Simulation summary

compound, space group, theory, remark, energy of mixing from SiS and GeS in the Imma structure [meV/atom]
monoclinic Si3GeS4, "C2, no. 5", SCAN, doubtful: it includes the strain energy of another functional's geometry, 2.681